Simulation summary

According to HSE06@PBE, the (10-10) surface of wurtzite BP (13.8 Å film) has an ionization energy of 5.3 eV.